tetragonal LaRhSn3 in #107; r²SCAN; D(E_F) with spin-orbit interaction 0.33 per eV per atom
orthorhombic Sr3GeAs4 in #62; r²SCAN+rVV10; conduction-band effective mass 0.42 mₑ
orthorhombic YScGe2 in #38; r²SCAN; formation energy from the elements -0.9 eV atom⁻¹
monoclinic Sr2PtSn3 in #8; r²SCAN; volume-normalised absorption cross-section of a small spherical particle in water over 400–700 nm 14 μm²/μm³; volume-normalised absorption cross-section of a small spherical particle in water over 700–1350 nm 5.2 μm²/μm³
hexagonal YbMnGe in #189; r²SCAN; average Bader volume per Yb atom 16.4 Å3; average Bader volume per Mn atom 16.5 Å3; average Bader volume per Ge atom 26.8 Å3
tetragonal Hf2Ni3PdAl2 in #115; r²SCAN; Fermi-level DOS projected onto Hf 5d orbitals (per eV per Hf atom) 0.77; Fermi-level DOS projected onto Ni 3d orbitals (per eV per Ni atom) 0.72; Fermi-level DOS projected onto Pd 4d orbitals (per eV per Pd atom) 0.31; Fermi-level DOS projected onto Al 3p orbitals (per eV per Al atom) 0.38
Mg2Rh3Ge2 in R3m; r²SCAN; density of states at the Fermi level 0.54 per eV per atom
tetragonal Ta5VPt2 in #115; r²SCAN; magnetization M 0.1 μ_B/atom
monoclinic La4AgAu3 in #6; r²SCAN; Fermi-level DOS projected onto La 5d orbitals (per eV per La atom) 0.93; Fermi-level DOS projected onto La 4f orbitals (per eV per La atom) 0.12; Fermi-level DOS projected onto Ag 4d orbitals (per eV per Ag atom) 0.034; Fermi-level DOS projected onto Au 5d orbitals (per eV per Au atom) 0.050
monoclinic C12H10Cl2Cu2N2 in #14; r²SCAN+rVV10; formation energy from the elements -0.1 eV atom⁻¹
rhombohedral Ta3Nb2Mo2 in #166; r²SCAN; Fermi-level DOS projected onto Ta 5d orbitals (per eV per Ta atom) 0.95; Fermi-level DOS projected onto Nb 4d orbitals (per eV per Nb atom) 0.80; Fermi-level DOS projected onto Mo 4d orbitals (per eV per Mo atom) 0.66
orthorhombic Ti6Co2Pt in #71; r²SCAN; average net Bader charge per Ti atom 1.08 e; average net Bader charge per Co atom -1.86 e; average net Bader charge per Pt atom -2.78 e
monoclinic CaZnSi2O6 in #15; r²SCAN; electron DOS effective mass 0.50 mₑ; 300 K effective density of conduction-band states N_C 8.8e+18 cm⁻³; energy separation to the next conduction band 2.33 eV; effective mass of holes 7.1 mₑ; valence-band density-of-states effective mass 7.0 mₑ; effective valence band density of states (300 K) 4.7e+20 cm⁻³
tetragonal RaCuSi2O6 in #139; r²SCAN; energy separation to the next valence band of the same spin 0.73 eV
Ta2Pd3Pt2 in C2/m; r²SCAN; unscreened Drude ħω_p 3.52 eV; lowest bare plasma energy over all polarisations 2.61 eV; first (lowest) plasmon energy 23.24 eV; fraction of incident sunlight absorbed by an opaque specimen 47 %; daylight transmittance of a 10 nm film 18 %; hyperbolic bandwidth 0.00 eV
rhombohedral BaZn(SeO4)2 in #148; r²SCAN; volume 14 A^3/atom
tetragonal NbCuZn in #107; r²SCAN; reflectivity (450 nm) 53 %; reflectivity (550 nm) 44 %; reflectivity (633 nm) 42 %; reflectivity (650 nm) 46 %
hexagonal ordered In0.25Ga0.75Te in #186; r²SCAN+rVV10; Te 5s electron count per atom (filled states) 1.7; mean energy of the filled tellurium 5s states measured from the valence band edge -11.48 eV; Te 5p electron count per atom (filled states) 4.2; mean energy of the filled tellurium 5p states measured from the valence band edge -3.02 eV
orthorhombic NaCa2InF8 in #47; HSE; calculated min. direct gap 6.17 eV; calculated energy gap including spin-orbit interaction 6.18 eV
monoclinic K4Mo2O6S2·3H2O in #15; r²SCAN; formation energy relative to the convex hull 0.0 meV/atom; cohesive energy of the solid 4.24 eV atom⁻¹; density ρ 2.48 g cm⁻³
KNa2YSi6O15 in Imma; r²SCAN; first-neighbor distance r(Si–O) 1.58 Å; first-neighbor distance r(Y–O) 2.23 Å; first-neighbor distance r(Na–O) 2.31 Å; first-neighbor distance r(K–O) 2.79 Å
tetragonal LuOAt in #129; HSE; calculated min. direct gap 3.68 eV; calculated energy gap including spin-orbit interaction 2.65 eV; calculated min. direct gap (incl. SOC) 2.68 eV
tetragonal FrCmSe4 in #125; r²SCAN+rVV10; formation energy relative to the convex hull 0.0 meV/atom; density ρ 7.11 g cm⁻³; M_tot 0.00 μB per formula unit; formation energy with SOC -1.295 eV atom⁻¹
Rb2K3TeO6 in C2/m; r²SCAN; ρλ along the worst axis 150 ×10⁻¹⁶ Ω m²; charge-current spin polarization P_j -100 %
monoclinic Cu2Mg2(PO4)2(OH)2·5H2O in #15; r²SCAN+rVV10; hole mass along the b-axis 9.2 mₑ
hexagonal Zr3SnN2 in #194; r²SCAN; hyperbolic bandwidth 0.00 eV; mean imaginary part of the interband dielectric function from 800 to 2500 nm 40
rhombohedral CuSc2SbO6 in #146; r²SCAN; Cu 3d electron count per atom (filled states) 9.8; mean energy of the filled copper 3d states measured from the valence band edge -0.58 eV; Sc 3d electron count per atom (filled states) 1.2; mean energy of the filled scandium 3d states measured from the valence band edge -5.19 eV; Sb 5s electron count per atom (filled states) 0.7; mean energy of the filled antimony 5s states measured from the valence band edge -10.13 eV
monoclinic La3Ag4Zn2 in #12; r²SCAN; volume 24 A^3/atom
tetragonal ZrPoO in #129; HSE; calculated VBM–CBM gap 0.8 eV
VCrP4 in Cm; r²SCAN; Fermi-level DOS projected onto V 3d orbitals (per eV per V atom) 0.33; Fermi-level DOS projected onto Cr 3d orbitals (per eV per Cr atom) 0.35; Fermi-level DOS projected onto P 3p orbitals (per eV per P atom) 0.031
tetragonal CrPd6In in #123; r²SCAN; calculated VBM–CBM gap 0.0 eV
tetragonal Hf2ZrSi2 in #127; r²SCAN (remark: metallic, and in good metals electrons carry most of the heat); K/μ 1.45; speed of sound (longitudinal) 5.48 km s⁻¹; v_t 3.28 km s⁻¹; average sound velocity 3.63 km s⁻¹; Debye temperature (Θ_D) 411 K; amorphous limit of the lattice thermal conductivity 0.97 W m-1 K-1